crystal, symmetry, functional, result
NaZnPO₄, "I4̄, tetragonal", DFT-r2SCAN, Zn 3d orbital occupancy per atom 9.9; DOS-weighted average of E − E_VBM over occupied Zn 3d states -3.70 eV; P 3p orbital occupancy per atom 1.1; DOS-weighted average of E − E_VBM over occupied P 3p states -4.83 eV; O 2p orbital occupancy per atom 5.2; DOS-weighted average of E − E_VBM over occupied O 2p states -2.61 eV
LaZnAsSe, "R3̄m, rhombohedral", r²SCAN+rVV10, electron DOS mass mde 0.46 mₑ; effective density of states in the conduction band at 300 K 7.9e+18 per cm³; gap to the next-higher conduction band 1.27 eV; effective mass (holes) 0.85 mₑ; density of states effective mass of holes 1.4 mₑ; hole effective density of states (Nv) at 300 K 4.2e+19 per cm³
N₂H₃I₃, "P2₁/m, monoclinic", DFT-HSE06, theoretical bandgap 1.42 eV
HgScNpO₆, "P312, trigonal", r²SCAN shifted to the HSE06 gap, direct absorption onset at α = 1 μm⁻¹ 2.83 eV; theoretical absorption onset relative to the band gap 0.22 eV; direct absorption onset at α = 10 μm⁻¹ 3.73 eV; direct optical absorption coefficient α at λ = 589 nm 0.00 per μm; limiting efficiency of a 0.5-micrometre-thick solar cell based on the direct absorption spectrum 5.8 %
Zn₃P₂S₈, "P4̄n2, tetragonal", DFT-r2SCAN, average electron effective mass 1.20 mₑ
Ti₄AlSb, "C2/m, monoclinic", DFT-r2SCAN, Ti 3d orbital occupancy per atom 3.0; Ti 3d-band center vs. EF (occupied states) -1.32 eV; Al 3p orbital occupancy per atom 2.5; Al 3p-band center vs. EF (occupied states) -2.72 eV; Sb 5s orbital occupancy per atom 1.5; Sb 5s-band center vs. EF (occupied states) -10.53 eV
Al₅Si, "Cm, monoclinic", DFT-r2SCAN, Al–Al nearest-neighbor distance 2.75 Å; shortest Al–Si bond length 2.75 Å
Sr₂AgBi, "P4/mmm, tetragonal", r²SCAN+rVV10, DOS at EF 0.30 per eV per atom
Ca₂AgNi₂V₃O₁₂, "I4₁/acd, tetragonal", r²SCAN+U, E above hull 0.0 meV/atom; crystal density 4.54 g/cm3
NiPu2ZrS5, Cmc21, DFT-r2SCAN, S 3p orbital occupancy per atom 4.5; S 3p-band center vs. EF (occupied states) -4.00 eV
ZrNb₂C₃, "Immm, orthorhombic", DFT-r2SCAN, spectral reflectance R(λ) at 450 nm 32 %; spectral reflectance R(λ) at 550 nm 30 %; spectral reflectance R(λ) at 633 nm 37 %; spectral reflectance R(λ) at 650 nm 39 %
CaBi₂O₆, "P3̄1m, trigonal", DFT-r2SCAN, "Eg (r2SCAN, no SOC) 1.61 eV"
LaVON, "P4/nmm, tetragonal", DFT-r2SCAN, interband imaginary permittivity ε″ at 0.5 eV 4.7; interband imaginary permittivity ε″ at 0.75 eV 3.3; interband imaginary permittivity ε″ at 1 eV 11; interband imaginary permittivity ε″ at 1.25 eV 8.4; interband imaginary permittivity ε″ at 1.5 eV 13; interband imaginary permittivity ε″ at 2 eV 7.1
BaCa₂ZnO₄, "Cmcm, orthorhombic", r²SCAN shifted to the HSE06 gap, direct absorption onset at α = 1 μm⁻¹ 4.83 eV; theoretical absorption onset relative to the band gap 0.11 eV; direct absorption onset at α = 10 μm⁻¹ 5.78 eV; direct optical absorption coefficient α at λ = 589 nm 0.00 per μm; limiting efficiency of a 0.5-micrometre-thick solar cell based on the direct absorption spectrum 0.0 %
Zr₅Mn₄Ir, "P4/mmm, tetragonal", DFT-r2SCAN, shear modulus 48.8 GPa; Young's modulus 125 GPa; Poisson's ratio 0.28; crystal density 7.73 g/cm3; bulk modulus under hydrostatic loading 96.6 GPa; universal anisotropic index 0.83
CaPu2Se4, I-42d, DFT-r2SCAN, average electron effective mass 19.00 mₑ